formula & case & theory & remark & result \\
\hline
reaction of adsorbed IrCl(CO)$_{3}$ with adsorbed Zn to give adsorbed Ir(CO)$_{3}$ and adsorbed ZnCl on Ir(111) pre-covered with 15.5 Zn atoms per nm² & surface cell area 1.03 nm² & harmonic transition-state theory on r2SCAN+rVV10//rev-vdW-DF2 & the same calculation in rev-vdW-DF2 missed its lab check on clean surfaces' barriers; it may split as it lands; the barrier may be too low, as DFT didn't follow the whole path; DFT didn't follow the whole path; may be too fast, as any rise to the separated fragments isn't counted & log10(k$_{f}$/s⁻¹) at 200 °C, per site at unit coverages 9.5; log10(k$_{f}$/s⁻¹) at 300 °C, per site at unit coverages 10.0; log10(k$_{f}$/s⁻¹) at 400 °C, per site at unit coverages 10.3 \\
reaction Al(CH3CH(CH2)CH3)2(Me-amd)* → Al(CH3CH(CH2)CH3)2* + Me-amd* on Al-terminated NiAl(100) & Me-amd: N,N'-dimethylacetamidinate & harmonic transition-state theory on r2SCAN+rVV10//rev-vdW-DF2 & the same calculation in rev-vdW-DF2 missed its lab check on barriers & decadic logarithm of the forward rate coefficient in s⁻¹ at 200 °C 6.7; decadic logarithm of the forward rate coefficient in s⁻¹ at 300 °C 8.0; decadic logarithm of the forward rate coefficient in s⁻¹ at 400 °C 8.9; log10 of the reverse rate coefficient in s⁻¹ per surface site at 300 °C, for unit coverages of the reacting species 5.4; log10 γ at 300 °C, γ = reaction probability per gas-surface collision 0.0 \\
reaction (MeCp)* → cyclo[C(CH2)CHCHCHCH]* + H* on Al-terminated D023-ZrAl3(110) & - & harmonic transition-state theory on RPBE//rev-vdW-DF2 & - & decadic logarithm of the forward rate coefficient in s⁻¹ at 200 °C -1.6; decadic logarithm of the forward rate coefficient in s⁻¹ at 300 °C 0.8; decadic logarithm of the forward rate coefficient in s⁻¹ at 400 °C 2.5; log10 of the reverse rate coefficient in s⁻¹ per surface site at 300 °C, for unit coverages of the reacting species 4.1 \\
reaction Ni(cyclo[CCHCHCHCH])* → Ni* + cyclo[CCHCHCHCH]* on Ni/Si-terminated NiSi(010) (axes b < a < c) & - & harmonic transition-state theory on optB88-vdW//rev-vdW-DF2 & the same calculation in rev-vdW-DF2 missed its lab check on barriers; the saddle has no imaginary mode on a rigid slab & decadic logarithm of the forward rate coefficient in s⁻¹ at 200 °C 8.4; decadic logarithm of the forward rate coefficient in s⁻¹ at 300 °C 9.2; decadic logarithm of the forward rate coefficient in s⁻¹ at 400 °C 9.7; log10 of the reverse rate coefficient in s⁻¹ per surface site at 300 °C, for unit coverages of the reacting species 7.9 \\
HCOOH* dissociation to HCOO* and H* on the Rh(211) surface with 1.7 preadsorbed EtCp ligands per nm² & surface cell area 1.78 nm² & harmonic transition-state theory on optB88-vdW//rev-vdW-DF2 & the same calculation in rev-vdW-DF2 missed its lab check on clean surfaces' barriers & decadic logarithm of the forward rate coefficient in s⁻¹ at 200 °C 12.0; decadic logarithm of the forward rate coefficient in s⁻¹ at 300 °C 12.2; decadic logarithm of the forward rate coefficient in s⁻¹ at 400 °C 12.3; log10 of the reverse rate coefficient in s⁻¹ per surface site at 300 °C, for unit coverages of the reacting species 3.9 \\
decomposition of surface-bound MoO$_{2}$Cl$_{2}$ to surface-bound MoO$_{2}$Cl and Cl on Mo(110) with 3.6 coadsorbed CH$_{3}$ per nm² & surface cell area 1.12 nm² & harmonic transition-state theory on optB88-vdW//rev-vdW-DF2 & the same calculation in rev-vdW-DF2 missed its lab check on clean surfaces' barriers; may be too fast, as any rise to the separated fragments isn't counted & decadic logarithm of the forward rate coefficient in s⁻¹ at 200 °C 7.5; decadic logarithm of the forward rate coefficient in s⁻¹ at 300 °C 8.3; decadic logarithm of the forward rate coefficient in s⁻¹ at 400 °C 8.9 \\
the reaction CH3CH(CH3)OH* → CH3CH(CH3)O* + H* on Ru(0001) precovered with 1.9 (MeCp) per nm² & 1.59 nm² cell & harmonic transition-state theory on rev-vdW-DF2 & this method missed its lab check on clean surfaces' barriers; may be too fast, as any rise to the separated fragments isn't counted & decadic logarithm of the forward rate coefficient in s⁻¹ at 200 °C 8.6; decadic logarithm of the forward rate coefficient in s⁻¹ at 300 °C 9.3; decadic logarithm of the forward rate coefficient in s⁻¹ at 400 °C 9.9 \\
the reaction dmap* → CH3N(CH3)CH2C(CH3)O* + H* on Al/Cu-terminated η2-CuAl(001) (axes b < c < a) & dmap: 1-dimethylamino-2-propoxide & harmonic transition-state theory on RPBE//rev-vdW-DF2 & - & decadic logarithm of the forward rate coefficient in s⁻¹ at 200 °C -2.0; decadic logarithm of the forward rate coefficient in s⁻¹ at 300 °C 0.6; decadic logarithm of the forward rate coefficient in s⁻¹ at 400 °C 2.5; log10 of the reverse rate coefficient in s⁻¹ per surface site at 300 °C, for unit coverages of the reacting species 3.0 \\